First-principles data

Formula & Space group & Theory & Enthalpy of formation [eV/atom] & measured \\
\hline
CaIn2Sb2 & R-3m & r2SCAN+rVV10 & -0.57 & - \\
LaYCrO6 & C2 & DFT (r2SCAN) & -3.02 & - \\
TiSnWO7 & R-3m & r2SCAN+rVV10 & -2.25 & - \\
Lu2NiFeO6 & P21/c & r2SCAN+U & -2.64 & - \\
V5O6 & P3112 & DFT (r2SCAN) & -2.46 & - \\
Ag2InGe & P63/mmc & DFT (r2SCAN) & 0.16 & - \\
La2Fe4AlSi3 & Amm2 & DFT (r2SCAN) & -0.38 & - \\
Pb2Cu9O8 & P-1 & r2SCAN+U+rVV10 & -0.64 & - \\
Na2TiO3 & Pca21 & DFT (r2SCAN) & -2.57 & Na2TiO3 (cubic, Fm-3m): formation enthalpy = -1552.7 kJ/mol (298 K) \\
Ni3Cu3Te & C2/m & DFT (r2SCAN) & -0.03 & - \\
MnGeTeO6 & P42nm & r2SCAN+U+rVV10 & -1.61 & - \\
BaSnRuO5 & R3m & DFT (r2SCAN) & -1.92 & - \\